Calculated properties

compound, system, theory, remark, result
the reaction SiH2Cl2* → SiHCl2* + H* on Si-terminated Mo3Si(110) precovered with 5.9 I per nm², 1.35 nm² cell, RPBE//rev-vdW-DF2, not checked against measurements; an adsorbed state may be short-lived, energy of reaction with all species adsorbed separately 2.00 eV
PtF5* dissociation to PtF4* + F* at the (111) surface of platinum, -, optB88-vdW//rev-vdW-DF2, this method puts whole depositions too far uphill, energy of reaction with all species adsorbed separately -0.47 eV
CH3C(CH3)NCCH3* → CH3C(CH2)NCCH3* + H* step on the (101) face of Al/Cu-terminated θ-CuAl2, -, rev-vdW-DF2, not checked against measurements, energy of reaction with all species adsorbed separately 0.06 eV
reaction Al(CH3CH(CH2)CH3)(iPr-amd)* → Al(CH3CH(CH2)CH3)* + iPr-amd* on Al-terminated NiAl(100), "iPr-amd: N,N'-diisopropylacetamidinate", optB88-vdW//rev-vdW-DF2, this method puts whole depositions too far uphill, energy of reaction with all species adsorbed separately -0.40 eV
the reaction CH3C(CH)O* → CH2C(CH)O* + H* on Al/Cu-terminated η2-CuAl(001) (axes b < c < a), -, RPBE//rev-vdW-DF2, not checked against measurements, energy of reaction with all species adsorbed separately 0.63 eV
SiH2I2(ad) → SiHI2(ad) + H(ad) on Co/Si-terminated CoSi(100) precovered with CO at 3.4 × 10¹⁴ cm⁻², slab area 1.17 × 10⁻¹⁴ cm² per cell, rev-vdW-DF2, not checked against measurements; an adsorbed state may be short-lived, energy of reaction with all species adsorbed separately 0.00 eV
reaction Ru(Me-amd)2(CO)2* → Ru(Me-amd)(CO)2* + Me-amd* on Ru(10-15) precovered with 17.7 Si per nm², "1.69 nm² cell, Me-amd: N,N'-dimethylacetamidinate", RPBE//rev-vdW-DF2, this method puts whole depositions too far uphill; the surface itself rearranges; the layer rearranges into a lower form than its reference; the layer is metastable, energy of reaction with all species adsorbed separately -2.89 eV
reaction AlF* → Al* + F* on Al-terminated D023-ZrAl3(110), -, r2SCAN+rVV10//rev-vdW-DF2, this method puts whole depositions too far uphill, energy of reaction with all species adsorbed separately -0.26 eV
"splitting of surface-bound HI into surface-bound H and I on (112)-oriented, Si-terminated tetragonal WSi2 predosed with chlorine to a surface density of 4.8 atoms/nm²", slab area 1.24 × 10⁻¹⁴ cm² per cell, RPBE//rev-vdW-DF2, "not checked against measurements; the surface itself rearranges; the layer rearranges into a higher form than its reference, and a lower one may exist", energy of reaction with all species adsorbed separately -0.71 eV
reaction Ni(EtCp)2* → Ni(cyclo[C(CHCH3)CHCHCHCH])(EtCp)* + H* on Al-terminated Ni2Al3(10-11), -, optB88-vdW//rev-vdW-DF2, this method puts whole depositions too far uphill, energy of reaction with all species adsorbed separately -2.68 eV
reaction MoCp(NO)* → Mo(NO)* + (Cp)* on Mo(111), -, r2SCAN+rVV10//rev-vdW-DF2, this method puts whole depositions too far uphill, energy of reaction with all species adsorbed separately 0.06 eV
bond-breaking step N2O* → N2* + oxygen adatom on iridium (111) with a preadsorbed CH2CHCH2 density of 2.9 nm⁻², slab area 1.03 × 10⁻¹⁴ cm² per cell, r2SCAN+rVV10//rev-vdW-DF2, not checked against measurements, energy of reaction with all species adsorbed separately -2.07 eV
the reaction CH3OH* → CH3O* + H* on Rh(211) precovered with 1.7 acac per nm², "1.78 nm² cell, acac: acetylacetonate", rev-vdW-DF2, not checked against measurements, energy of reaction with all species adsorbed separately -0.27 eV
H-terminated Si(110) (one H per surface Si atom), "etch step (*Si)(*SiH)2SiH + F2(g) → (*Si)(*SiH)2SiF + HF(g) (F2 replacing H), simulation box with 1.25 nm² in-plane area", HSE06-D3(BJ)//r2SCAN+rVV10 with a CCSD(T) cluster correction, not checked against measurements; the molecule's second half may instead land elsewhere or escape, energy of reaction from infinitely separated reactants to surface-bound products prior to desorption -6.83 eV; desorption energy of the gas-phase product 0.09 eV
elementary step Hf(NH2)F4* → Hf(NH2)F3* + F* at the Hf/N-terminated (100) surface of HfN, -, rev-vdW-DF2, this method puts whole depositions too far uphill, energy of reaction with all species adsorbed separately 0.51 eV
"Ge(111), with one H on each top Ge atom", "etch step (*Ge)GeH3 + *Ge-H → *Ge + *Ge + GeH4(g) (GeH4 leaving, with a neighbour's H; once the site has reacted with 2 H2), 1.25 nm² cell", r2SCAN+rVV10, not checked against measurements; may include the relief of strain in an etched pit, "reaction energy, products adsorbed (before desorption) 0.83 eV"
the reaction AlH(CH3)2* → AlH(CH3)* + CH3* on Al/Ru-terminated RuAl(110), -, optB88-vdW//rev-vdW-DF2, this method puts whole depositions too far uphill, energy of reaction with all species adsorbed separately -0.32 eV
the reaction COOH* → CO* + OH* on Si/Ti-terminated Ti5Si3(0001), -, optB88-vdW//rev-vdW-DF2, not checked against measurements; the program warned about an electronic state, energy of reaction with all species adsorbed separately -2.28 eV
the reaction SiHCl3* → SiHCl2* + Cl* on Ni/Si-terminated NiSi(111) precovered with 1.9 dmap per nm², "1.54 nm² cell, dmap: 1-dimethylamino-2-propoxide", r2SCAN+rVV10//rev-vdW-DF2, not checked against measurements; the layer has a lower arrangement that the search missed, energy of reaction with all species adsorbed separately -1.74 eV
"B/P co-doped amorphous silica (3 B and 2 P per 14 Si, Si28B6P4O75 supercell)", "reaction Si-O + HBr → Si-Br + H-O of one molecule with one Si-O bond, avg. over 3 typical bond sites", rev-vdW-DF2 on r2SCAN+rVV10 geometries, the same calculation in r2SCAN+rVV10 missed its lab check on reaction energies; the glass is a bond-switching model; at some sites the attacked bond doesn't fully break, "ΔE_rxn (vs. free molecule + empty glass, negative = favourable) 1.09 eV"
β-Si3N4(0001) with 6.0 × 10¹⁴ Cl/cm² and 6.0 × 10¹⁴ NH/cm², "etch step (*N)2(*NH)SiCl + HCl(g) → (*N)(*NH)SiCl2 + *NH (HCl breaking the Si-N back bond (to *N)), simulation box with 1.50 nm² in-plane area", RPBE//r2SCAN+rVV10, not checked against measurements; the product is barely a minimum, E_rxn (product minus isolated reactants) 3.32 eV
"H-covered Si0.5Ge0.5(100) surface (2×1, 1 H on each dimer atom)", "etch step (*Si)2(*SiH)GeH → the surface without it + GeH2(g) (GeH2 leaving, with its neighbour's H), at the Ge that starts bonded to H at 1.54, Si at 2.40, Si at 2.41 and Si at 2.44 Å, whose 2.41 Å bond breaks, whose 2.40 Å bond breaks, whose 2.44 Å bond breaks, 1.22 nm² cell", rev-vdW-DF2//r2SCAN+rVV10, r2SCAN+rVV10 missed its lab check on desorption; for the first to leave a perfect terrace; one random arrangement of the alloy; other bonds change too, rxn energy (to sep. products) 4.95 eV
the reaction CH3CH2CH2CH* → CH3CH2CH2C* + H* on Si/Ti-terminated C54-TiSi2(131) (axes a < b < c), -, optB88-vdW//rev-vdW-DF2, not checked against measurements, energy of reaction with all species adsorbed separately 0.15 eV
H-covered GaN(0001)-2×2 with N adatoms, "reaction NH2(g) + H* → NH3(g) (abstraction by a radical) at a surface N adatom, 1.05 nm² cell", RPBE//r2SCAN+rVV10, not checked against measurements, "reaction energy ΔE, separated reactants → separated products -0.10 eV"